First-principles data

Compound  Case  Method  Remark  Result
clean ruthenium (0001) surface  MoCl5 adsorbed on a full inhibitor layer of (dimethylamino)trimethylsilane (bound by SiMe3(NMe2) → SiC5H14N* + ½ H2; 1.9 per nm²), less one molecule per cell,, 1.57 nm² periodic slab model  transition-state theory on rev-vdW-DF2//r2SCAN+rVV10  not checked against measurements; with estimated vibrations  Arrhenius activation energy of molecular desorption (400 °C) 5.30 eV; log10 of the rate constant of molecular desorption in s⁻¹ (250 °C) -32.5; log10 of the rate constant of molecular desorption in s⁻¹ (400 °C) -21.1; log10 of the rate constant of molecular desorption in s⁻¹ (550 °C) -13.9
amorphous SiO2 with 4.1 OH per nm²  MoOCl4 adsorbed on a full inhibitor layer of acetic acid (bound by AcOH + OH* → C2H3O2* + H2O; 3.4 per nm²), less one molecule per cell,, 1.45 nm² cell  transition-state theory on HSE06-D3(BJ)//r2SCAN+rVV10  not checked against measurements; one patch of a glass that a learned potential made; the slab has a lower form; with estimated vibrations  Arrhenius activation energy of molecular desorption (400 °C) 0.97 eV; log10 of the rate constant of molecular desorption in s⁻¹ (250 °C) 8.1; log10 of the rate constant of molecular desorption in s⁻¹ (400 °C) 10.2; log10 of the rate constant of molecular desorption in s⁻¹ (550 °C) 11.5
clean molybdenum (110) surface  hexanethiol adsorbed, 1.12 nm² periodic slab model  transition-state theory on optB88-vdW//r2SCAN+rVV10  not checked against measurements  Arrhenius activation energy of molecular desorption (250 °C) 2.01 eV; log10 of the rate constant of molecular desorption in s⁻¹ (150 °C) -5.4; log10 of the rate constant of molecular desorption in s⁻¹ (250 °C) -0.8; log10 of the rate constant of molecular desorption in s⁻¹ (350 °C) 2.3; log10 of the rate constant of molecular desorption in s⁻¹ (450 °C) 4.5
unpassivated, adsorbate-free p(2x2) Ge(100) with asymmetric surface dimers  SiH4 adsorbed, 1.28 nm² periodic slab model  transition-state theory on optB88-vdW//r2SCAN+rVV10  not checked against measurements  Arrhenius activation energy of molecular desorption (250 °C) 0.24 eV; log10 of the rate constant of molecular desorption in s⁻¹ (150 °C) 11.4; log10 of the rate constant of molecular desorption in s⁻¹ (250 °C) 12.0; log10 of the rate constant of molecular desorption in s⁻¹ (350 °C) 12.4; log10 of the rate constant of molecular desorption in s⁻¹ (450 °C) 12.6
bare C54 TiSi2(001) surface  MoO2Cl2 adsorbed on a full inhibitor layer of acetic acid (bound by AcOH → C2H3O2* + H*; 3.2 per nm²), less one molecule per cell,, 1.57 nm² periodic slab model  transition-state theory on optB88-vdW//r2SCAN+rVV10  not checked against measurements; its electronic state is in doubt; the slab has a lower form; with estimated vibrations  Arrhenius activation energy of molecular desorption (400 °C) 2.74 eV; log10 of the rate constant of molecular desorption in s⁻¹ (250 °C) -8.6; log10 of the rate constant of molecular desorption in s⁻¹ (400 °C) -2.6; log10 of the rate constant of molecular desorption in s⁻¹ (550 °C) 1.1
0.50 ML O/W(110) in the (2×1) phase (3-fold hollow sites)  aniline adsorbed, 1.13 nm² periodic slab model  transition-state theory on r2SCAN+rVV10  not checked against measurements  Arrhenius activation energy of molecular desorption (250 °C) 1.22 eV; log10 of the prefactor of molecular desorption in s⁻¹ (250 °C) 18.0; log10 of the rate constant of molecular desorption in s⁻¹ (150 °C) 3.4; log10 of the rate constant of molecular desorption in s⁻¹ (250 °C) 6.2; log10 of the rate constant of molecular desorption in s⁻¹ (350 °C) 8.1; log10 of the rate constant of molecular desorption in s⁻¹ (450 °C) 9.4
a-HfO2 (6.7 OH/nm²)  dimethylbis(methylcyclopentadienyl)hafnium adsorbed on a full inhibitor layer of bis(dimethylamino)dimethylsilane (bound by SiMe2(NMe2)2 + H* → SiC4H12N* + C2H7N; 1.7 per nm²), less one molecule per cell,, 1.19 nm² periodic slab model  transition-state theory on ωB97M-V//r2SCAN+rVV10  not checked against measurements; one patch of a glass that a learned potential made; with estimated vibrations  Arrhenius activation energy of molecular desorption (250 °C) 1.33 eV; log10 of the rate constant of molecular desorption in s⁻¹ (150 °C) 2.5; log10 of the rate constant of molecular desorption in s⁻¹ (250 °C) 5.6; log10 of the rate constant of molecular desorption in s⁻¹ (350 °C) 7.6
amorphous Si3N4, surface groups: 4.3 NH2/nm² + 4.3 NH/nm²  1-hexyne adsorbed, 1.16 nm² periodic slab model  transition-state theory on optB88-vdW//r2SCAN+rVV10  not checked against measurements; one patch of a glass that a learned potential made; the slab has a lower form  Arrhenius activation energy of molecular desorption (250 °C) 0.77 eV; log10 of the rate constant of molecular desorption in s⁻¹ (150 °C) 8.0; log10 of the rate constant of molecular desorption in s⁻¹ (250 °C) 9.8; log10 of the rate constant of molecular desorption in s⁻¹ (350 °C) 11.0; log10 of the rate constant of molecular desorption in s⁻¹ (450 °C) 11.8
clean TiN(100) surface  RuO4 adsorbed on a full inhibitor layer of butylamine (bound by BuNH2 → C4H10N* + ½ H2; 5.6 per nm²), less one molecule per cell,, 1.78 nm² periodic slab model  transition-state theory on rev-vdW-DF2//r2SCAN+rVV10  not checked against measurements; the adsorbed precursor has a lower state, perhaps behind a barrier; with estimated vibrations  Arrhenius activation energy of molecular desorption (250 °C) 2.60 eV; log10 of the rate constant of molecular desorption in s⁻¹ (150 °C) -13.3; log10 of the rate constant of molecular desorption in s⁻¹ (250 °C) -7.3; log10 of the rate constant of molecular desorption in s⁻¹ (350 °C) -3.3
clean copper (111) surface  octylphosphonic acid adsorbed, 1.48 nm² periodic slab model  transition-state theory on rev-vdW-DF2//r2SCAN+rVV10  this method missed its lab check on desorption; crowded by its periodic images  Arrhenius activation energy of molecular desorption (250 °C) 1.41 eV; log10 of the rate constant of molecular desorption in s⁻¹ (150 °C) 3.3; log10 of the rate constant of molecular desorption in s⁻¹ (250 °C) 6.6; log10 of the rate constant of molecular desorption in s⁻¹ (350 °C) 8.7; log10 of the rate constant of molecular desorption in s⁻¹ (450 °C) 10.3
amorphous MoO3 with 4.1 OH per nm² (a model of molybdenum's native oxide)  HfI4 adsorbed, 1.46 nm² cell  transition-state theory on r2SCAN+rVV10  not checked against measurements; includes a rearrangement of the surface; one patch of a glass that a learned potential made  Arrhenius activation energy of molecular desorption (250 °C) 1.47 eV; log10 of the prefactor of molecular desorption in s⁻¹ (250 °C) 18.2; log10 of the rate constant of molecular desorption in s⁻¹ (150 °C) 0.6; log10 of the rate constant of molecular desorption in s⁻¹ (250 °C) 4.0; log10 of the rate constant of molecular desorption in s⁻¹ (350 °C) 6.2; log10 of the rate constant of molecular desorption in s⁻¹ (450 °C) 7.9
a-TiO2 (4.1 OH/nm²)  dicarbonyl(cyclopentadienyl)(ethyl)ruthenium adsorbed, 1.46 nm² periodic slab model  transition-state theory on rev-vdW-DF2//r2SCAN+rVV10  not checked against measurements; one patch of a glass that a learned potential made  Arrhenius activation energy of molecular desorption (250 °C) 0.71 eV; log10 of the rate constant of molecular desorption in s⁻¹ (150 °C) 9.5; log10 of the rate constant of molecular desorption in s⁻¹ (250 °C) 11.2; log10 of the rate constant of molecular desorption in s⁻¹ (350 °C) 12.3; log10 of the rate constant of molecular desorption in s⁻¹ (450 °C) 13.0
a-WO3 surface (4.1 OH nm⁻²) representing the native oxide of tungsten  tricarbonyl(trimethylenemethane)ruthenium adsorbed on a full inhibitor layer of butylphosphonic acid (bound by BuPO3H2 + OH* → PC4H10O3* + H2O; 1.4 per nm²), less one molecule per cell,, 1.46 nm² periodic slab model  transition-state theory on rev-vdW-DF2//r2SCAN+rVV10  not checked against measurements; one patch of a glass that a learned potential made; with estimated vibrations  Arrhenius activation energy of molecular desorption (250 °C) 0.51 eV; log10 of the rate constant of molecular desorption in s⁻¹ (150 °C) 11.4; log10 of the rate constant of molecular desorption in s⁻¹ (250 °C) 12.6
a-Al2O3 (7.2 OH/nm²)  Mo(C6H6)2 adsorbed on a full inhibitor layer of bis(dimethylamino)dimethylsilane (bound by SiMe2(NMe2)2 + H* → SiC4H12N* + C2H7N; 1.8 per nm²), less one molecule per cell,, 1.11 nm² periodic slab model  transition-state theory on r2SCAN+rVV10  not checked against measurements; a structure isn't fully relaxed; one patch of a glass that a learned potential made; the slab has a lower form; with estimated vibrations  Arrhenius activation energy of molecular desorption (250 °C) 0.93 eV; log10 of the prefactor of molecular desorption in s⁻¹ (250 °C) 16.4; log10 of the rate constant of molecular desorption in s⁻¹ (150 °C) 5.3; log10 of the rate constant of molecular desorption in s⁻¹ (250 °C) 7.5; log10 of the rate constant of molecular desorption in s⁻¹ (350 °C) 8.9
Ru(0001) surface covered by disordered RuO2 with 3.8 OH/nm² (Ru native-oxide model)  MoOCl4 adsorbed, 1.57 nm² periodic slab model  transition-state theory on rev-vdW-DF2//r2SCAN+rVV10  not checked against measurements; includes a rearrangement of the surface; its electronic state is in doubt; one patch of a glass that a learned potential made; with estimated vibrations  Arrhenius activation energy of molecular desorption (250 °C) 1.93 eV; log10 of the rate constant of molecular desorption in s⁻¹ (150 °C) -4.6; log10 of the rate constant of molecular desorption in s⁻¹ (250 °C) -0.2; log10 of the rate constant of molecular desorption in s⁻¹ (350 °C) 2.8; log10 of the rate constant of molecular desorption in s⁻¹ (450 °C) 4.9
bare NiAl(110)  tetrakis(dimethylamido)hafnium adsorbed on a full inhibitor layer of aniline (bound by aniline → C6H6N* + ½ H2; 4.3 per nm²), less one molecule per cell,, 0.92 nm² cell  transition-state theory on optB88-vdW//r2SCAN+rVV10  not checked against measurements; crowded by its periodic images; with estimated vibrations  Arrhenius activation energy of molecular desorption (250 °C) 0.97 eV; log10 of the rate constant of molecular desorption in s⁻¹ (150 °C) 7.5; log10 of the rate constant of molecular desorption in s⁻¹ (250 °C) 9.7; log10 of the rate constant of molecular desorption in s⁻¹ (350 °C) 11.2
hydroxylated monoclinic ZrO2 (-111) surface with a bridging OH density of 4.5 nm⁻²  tricarbonyl(2,3-dimethylbutadiene)ruthenium adsorbed, 1.33 nm² periodic slab model  transition-state theory on r2SCAN+rVV10  not checked against measurements  Arrhenius activation energy of molecular desorption (250 °C) 0.84 eV; log10 of the prefactor of molecular desorption in s⁻¹ (250 °C) 18.0; log10 of the rate constant of molecular desorption in s⁻¹ (150 °C) 8.0; log10 of the rate constant of molecular desorption in s⁻¹ (250 °C) 9.9; log10 of the rate constant of molecular desorption in s⁻¹ (350 °C) 11.2; log10 of the rate constant of molecular desorption in s⁻¹ (450 °C) 12.1